Compound & Case & Theory & Remark & Result \\
\hline
the reaction H2O* → OH* + H* on Mo(321) precovered with 6.3 I per nm² & 1.11 nm² cell & harmonic transition-state theory on optB88-vdW//rev-vdW-DF2 & the same calculation in rev-vdW-DF2 missed its lab check on clean surfaces' barriers & log10 of the forward rate coefficient in s⁻¹ at 200 °C 9.1; log10 of the forward rate coefficient in s⁻¹ at 300 °C 9.7; log10 of the forward rate coefficient in s⁻¹ at 400 °C 10.1; log10 k$_{b}$ (s⁻¹ per site, unit coverages) at 300 °C -0.5 \\
reaction Ru(PhEt)(chd)* → Ru(cyclo[C(CH2CH2)CHCHCHCHCH])(chd)* + H* on Ru(10-15) precovered with 11.8 H per nm² & 1.69 nm² cell, PhEt: ethylbenzene, chd: 1,3-cyclohexadiene & harmonic transition-state theory on r²SCAN+rVV10//rev-vdW-DF2 & the same calculation in rev-vdW-DF2 missed its lab check on clean surfaces' barriers; an adsorbate's ring lies on the surface, and has nearly left its metal; may be too fast, as any rise to the separated fragments isn't counted & log10 of the forward rate coefficient in s⁻¹ at 200 °C 4.3; log10 of the forward rate coefficient in s⁻¹ at 300 °C 5.6; log10 of the forward rate coefficient in s⁻¹ at 400 °C 6.6 \\
adsorbed CH$_{3}$O → adsorbed HCHO + adsorbed H on η2-CuAl(001) with Al/Cu termination, lattice axes labelled so that b < c < a & - & harmonic transition-state theory on r²SCAN+rVV10//rev-vdW-DF2 & the same calculation in rev-vdW-DF2 missed its lab check on barriers & log10 of the forward rate coefficient in s⁻¹ at 200 °C -1.0; log10 of the forward rate coefficient in s⁻¹ at 300 °C 1.4; log10 of the forward rate coefficient in s⁻¹ at 400 °C 3.0; log10 k$_{b}$ (s⁻¹ per site, unit coverages) at 300 °C 4.6 \\
reaction Ti(CH3CH(CH3)O)4* → Ti(CH3CH(CH3)O)3* + CH3CH(CH3)O* on Si-terminated C54-TiSi2(111) & - & harmonic transition-state theory on optB88-vdW//rev-vdW-DF2 & the same calculation in rev-vdW-DF2 missed its lab check on barriers & log10 of the forward rate coefficient in s⁻¹ at 200 °C -2.6; log10 of the forward rate coefficient in s⁻¹ at 300 °C 0.0; log10 of the forward rate coefficient in s⁻¹ at 400 °C 1.9 \\
conversion of adsorbed CH$_{3}$C(O)$_{2}$CHC(CH)O and adsorbed oxygen into adsorbed CH$_{3}$C(O)$_{2}$CHC(C)O and adsorbed OH on Ir(100) & - & harmonic transition-state theory on rev-vdW-DF2 & this method missed its lab check on barriers & log10 of the site-normalized forward rate constant in s⁻¹ at unit coverages, 200 °C 3.5; log10 of the site-normalized forward rate constant in s⁻¹ at unit coverages, 300 °C 5.1; log10 of the site-normalized forward rate constant in s⁻¹ at unit coverages, 400 °C 6.3; log10 k$_{b}$ (s⁻¹ per site, unit coverages) at 300 °C 4.1 \\
CH$_{3}$CH$_{2}$OH* → CH$_{2}$CH$_{2}$OH* + H* on acac-precovered Rh(111) (1.9 acac/nm²) & 1.57 nm² cell, acac: acetylacetonate & harmonic transition-state theory on r²SCAN+rVV10//rev-vdW-DF2 & the same calculation in rev-vdW-DF2 missed its lab check on clean surfaces' barriers; the slab's lower magnetic state isn't used & log10 of the forward rate coefficient in s⁻¹ at 200 °C 6.0; log10 of the forward rate coefficient in s⁻¹ at 300 °C 7.0; log10 of the forward rate coefficient in s⁻¹ at 400 °C 7.7; log10 k$_{b}$ (s⁻¹ per site, unit coverages) at 300 °C 6.4 \\
reaction SiHCl$_{3}$* → SiCl$_{3}$* + H* on Si-terminated NiSi$_{2}$(111) precovered with 1.7 PF$_{3}$ per nm² & slab cell with a surface area of 1.15 nm² & harmonic transition-state theory on optB88-vdW//rev-vdW-DF2 & the same calculation in rev-vdW-DF2 missed its lab check on clean surfaces' barriers; may be too fast, as any rise to the separated fragments isn't counted & log10 of the forward rate coefficient in s⁻¹ at 200 °C 8.1; log10 of the forward rate coefficient in s⁻¹ at 300 °C 8.8; log10 of the forward rate coefficient in s⁻¹ at 400 °C 9.3; log10(reaction probability per collision from the gas) at 300 °C, site blocking by the layer ignored -2.3 \\
elementary step RuCl4* → RuCl3* + Cl* on the Cl-precovered (5.6 per nm²) Al-terminated RuAl(100) surface & surface cell area 1.07 nm² & harmonic transition-state theory on RPBE//rev-vdW-DF2 & the barrier may be too high, as the path starts above the reactants' lowest state; the layer rearranges into a higher form than its reference, and a lower one may exist; the search may have missed a lower arrangement of the layer; may be too fast, as any rise to the separated fragments isn't counted & log10 of the forward rate coefficient in s⁻¹ at 200 °C 7.3; log10 of the forward rate coefficient in s⁻¹ at 300 °C 8.4; log10 of the forward rate coefficient in s⁻¹ at 400 °C 9.2; log10(reaction probability per collision from the gas) at 300 °C, site blocking by the layer ignored 0.0 \\
the reaction SiI3N(CH3)2* → N(CH3)2* + SiI3* on Si-terminated hexagonal MoSi2(10-11) & - & harmonic transition-state theory on rev-vdW-DF2 & this method missed its lab check on barriers & log10 of the forward rate coefficient in s⁻¹ at 200 °C -0.2; log10 of the forward rate coefficient in s⁻¹ at 300 °C 2.0; log10 of the forward rate coefficient in s⁻¹ at 400 °C 3.6; log10 of the reactive sticking probability at 300 °C -9.4 \\
the reaction AlH3(N(CH3)3)* → AlH3* + N(CH3)3* on Al/Ni-terminated NiAl(110) precovered with 1.2 iPr-dad per nm² & 1.64 nm² cell, iPr-dad: 1,4-diisopropyl-1,4-diazabutadiene & harmonic transition-state theory on optB88-vdW//rev-vdW-DF2 & the same calculation in rev-vdW-DF2 missed its lab check on clean surfaces' barriers; the barrier may be too high, as the path starts above the reactants' lowest state; may be too fast, as any rise to the separated fragments isn't counted & log10 of the forward rate coefficient in s⁻¹ at 200 °C 4.1; log10 of the forward rate coefficient in s⁻¹ at 300 °C 5.9; log10 of the forward rate coefficient in s⁻¹ at 400 °C 7.1; log10(reaction probability per collision from the gas) at 300 °C, site blocking by the layer ignored 0.0 \\
the reaction Si2H6* → SiH3SiH2* + H* on Si-terminated CoSi2(111) precovered with 0.7 iPr-dad per nm² & 1.49 nm² cell, iPr-dad: 1,4-diisopropyl-1,4-diazabutadiene & harmonic transition-state theory on rev-vdW-DF2 & this method missed its lab check on clean surfaces' barriers & log10 of the forward rate coefficient in s⁻¹ at 200 °C 7.4; log10 of the forward rate coefficient in s⁻¹ at 300 °C 8.2; log10 of the forward rate coefficient in s⁻¹ at 400 °C 8.8; log10 k$_{b}$ (s⁻¹ per site, unit coverages) at 300 °C -0.2; log10(reaction probability per collision from the gas) at 300 °C, site blocking by the layer ignored -3.1 \\
splitting of surface-bound SiH$_{2}$Cl$_{2}$ into adsorbed SiHCl$_{2}$ and one hydrogen adatom on the silicon-terminated (10$\bar{1}$2) face of TaSi$_{2}$ precovered with 9.2 chlorine atoms per square nanometer & slab cell with a surface area of 1.53 nm² & harmonic transition-state theory on rev-vdW-DF2 & this method missed its lab check on clean surfaces' barriers; the surface itself rearranges; the layer rearranges into a lower form than its reference; it may split as it lands; the layer has a lower arrangement that the search missed; the barrier may be too high, as the path starts above the reactants' lowest state; counts from the reactant's rearranged layer; the top may be too high, as its layer is in a higher form than the reactant's; may include a further rebuilding of the surface; the layer is metastable & log10 of the forward rate coefficient in s⁻¹ at 200 °C -13.4; log10 of the forward rate coefficient in s⁻¹ at 300 °C -9.0; log10 of the forward rate coefficient in s⁻¹ at 400 °C -5.9 \\
scission of Si$_{3}$H$_{8}$* into SiH$_{3}$SiH$_{2}$* and SiH$_{3}$* on Si-terminated WSi$_{2}$ (112) in its tetragonal form, precovered with 14.5 F atoms per nm² & slab cell with a surface area of 1.24 nm² & harmonic transition-state theory on RPBE//rev-vdW-DF2 & the surface itself rearranges; the layer rearranges into a lower form than its reference; the layer has a lower arrangement that the search missed; counts from the reactant's rearranged layer; may include a further rebuilding of the surface; a lower path may have been missed; only an estimate, as no saddle converged; the reactant is unbound in this method, so this means little & log10 of the forward rate coefficient in s⁻¹ at 200 °C -29.1; log10 of the forward rate coefficient in s⁻¹ at 300 °C -22.2; log10 of the forward rate coefficient in s⁻¹ at 400 °C -17.4 \\
reaction CHC* → CH* + C* on Ru/Si-terminated CsCl-type RuSi(110) precovered with 14.4 Si per nm² & slab cell with a surface area of 0.97 nm² & harmonic transition-state theory on optB88-vdW//rev-vdW-DF2 & the same calculation in rev-vdW-DF2 missed its lab check on clean surfaces' barriers; an adsorbed state may be short-lived; the surface itself rearranges & log10 of the forward rate coefficient in s⁻¹ at 200 °C -5.2; log10 of the forward rate coefficient in s⁻¹ at 300 °C -1.9; log10 of the forward rate coefficient in s⁻¹ at 400 °C 0.4 \\
bond-breaking step that turns adsorbed CH$_{2}$OH into adsorbed CHOH plus hydrogen adatom on Hf/N-terminated HfN(100) & - & harmonic transition-state theory on RPBE//rev-vdW-DF2 & - & log10 of the forward rate coefficient in s⁻¹ at 200 °C -3.3; log10 of the forward rate coefficient in s⁻¹ at 300 °C -0.5; log10 of the forward rate coefficient in s⁻¹ at 400 °C 1.5; log10 k$_{b}$ (s⁻¹ per site, unit coverages) at 300 °C 7.2 \\
the reaction Ni(dmap)2* → Ni(dmap)* + dmap* on Ni/Si-terminated NiSi(111) precovered with 7.8 Ni per nm² & 1.54 nm² cell, dmap: 1-dimethylamino-2-propoxide & harmonic transition-state theory on RPBE//rev-vdW-DF2 & the barrier may be too high, as the path starts above the reactants' lowest state; DFT didn't follow the whole path; may be too fast, as any rise to the separated fragments isn't counted & log10 of the forward rate coefficient in s⁻¹ at 200 °C 9.8; log10 of the forward rate coefficient in s⁻¹ at 300 °C 10.3; log10 of the forward rate coefficient in s⁻¹ at 400 °C 10.7; log10 of the reactive sticking probability at 300 °C -0.4 \\
the reaction Si3H8* → SiH3SiHSiH3* + H* on Co/Si-terminated CoSi(100) precovered with 1.3 iPr-amd per nm² & 1.56 nm² cell, iPr-amd: N,N'-diisopropylacetamidinate & harmonic transition-state theory on r²SCAN+rVV10//rev-vdW-DF2 & the same calculation in rev-vdW-DF2 missed its lab check on clean surfaces' barriers; an adsorbate has partly split; an adsorbed state may be short-lived; it may split as it lands; the slab's lower magnetic state isn't used & log10 of the forward rate coefficient in s⁻¹ at 200 °C 11.0; log10 of the forward rate coefficient in s⁻¹ at 300 °C 11.4; log10 of the forward rate coefficient in s⁻¹ at 400 °C 11.7 \\
reaction TiCpCl3* → Ti(cyclo[CCHCHCHCH])Cl3* + H* on Al-terminated γ-TiAl(110) precovered with 7.3 Cl per nm² & slab cell with a surface area of 1.37 nm² & harmonic transition-state theory on RPBE//rev-vdW-DF2 & the surface itself rearranges; may include the slab's own magnetism; the layer rearranges into a lower form than its reference; counts from the reactant's rearranged layer; the top may be too high, as its layer is in a higher form than the reactant's; the search may have missed a lower arrangement of the layer; may include a further rebuilding of the surface; the layer is metastable; may be too fast, as any rise to the separated fragments isn't counted; the reactant is unbound in this method, so this means little & log10 of the forward rate coefficient in s⁻¹ at 200 °C -10.1; log10 of the forward rate coefficient in s⁻¹ at 300 °C -6.2; log10 of the forward rate coefficient in s⁻¹ at 400 °C -3.4 \\
the reaction Cu(C2H5)* + H* → Cu* + C2H6* on Al/Cu-terminated θ-CuAl2(101) & - & harmonic transition-state theory on rev-vdW-DF2 & this method missed its lab check on barriers & log10 of the site-normalized forward rate constant in s⁻¹ at unit coverages, 200 °C 2.5; log10 of the site-normalized forward rate constant in s⁻¹ at unit coverages, 300 °C 4.5; log10 of the site-normalized forward rate constant in s⁻¹ at unit coverages, 400 °C 5.8; log10 k$_{b}$ (s⁻¹ per site, unit coverages) at 300 °C -0.2 \\
decomposition of surface-bound Al(CH$_{2}$CHCH$_{2}$)I$_{2}$ to surface-bound AlI$_{2}$ and CH$_{2}$CHCH$_{2}$ on aluminum-terminated Ni$_{2}$Al$_{3}$(10$\bar{1}$1) & - & harmonic transition-state theory on RPBE//rev-vdW-DF2 & the barrier may be too low, as DFT didn't follow the whole path & log10 of the forward rate coefficient in s⁻¹ at 200 °C 4.9; log10 of the forward rate coefficient in s⁻¹ at 300 °C 6.2; log10 of the forward rate coefficient in s⁻¹ at 400 °C 7.2; log10 k$_{b}$ (s⁻¹ per site, unit coverages) at 300 °C 3.4; log10 of the reactive sticking probability at 300 °C 0.0 \\
the reaction CH3CH* → CH3* + CH* on Si/Ti-terminated Ti5Si3(0001) & - & harmonic transition-state theory on rev-vdW-DF2 & this method missed its lab check on barriers; the program warned about an electronic state & log10 of the forward rate coefficient in s⁻¹ at 200 °C 2.1; log10 of the forward rate coefficient in s⁻¹ at 300 °C 4.3; log10 of the forward rate coefficient in s⁻¹ at 400 °C 5.8; log10 k$_{b}$ (s⁻¹ per site, unit coverages) at 300 °C -3.9 \\
reaction CNC(CH3)NC* + O* → CNC(CH2)NC* + OH* on the Ni(111) surface & - & harmonic transition-state theory on optB88-vdW//rev-vdW-DF2 & the same calculation in rev-vdW-DF2 missed its lab check on barriers & log10 of the site-normalized forward rate constant in s⁻¹ at unit coverages, 200 °C -1.2; log10 of the site-normalized forward rate constant in s⁻¹ at unit coverages, 300 °C 1.1; log10 of the site-normalized forward rate constant in s⁻¹ at unit coverages, 400 °C 2.8; log10 k$_{b}$ (s⁻¹ per site, unit coverages) at 300 °C 8.1 \\
the reaction SiHCl3* → SiHCl2* + Cl* on Ni-terminated δ-Ni2Si(100) (axes b < a < c) precovered with 5.7 CO per nm² & 1.05 nm² cell & harmonic transition-state theory on rev-vdW-DF2 & this method missed its lab check on clean surfaces' barriers; the layer rearranges into a higher form than its reference, and a lower one may exist; it may split as it lands; the saddle has no imaginary mode on a rigid slab; the barrier may be too low, as DFT didn't follow the whole path & log10 of the forward rate coefficient in s⁻¹ at 200 °C 7.3; log10 of the forward rate coefficient in s⁻¹ at 300 °C 8.2; log10 of the forward rate coefficient in s⁻¹ at 400 °C 8.8 \\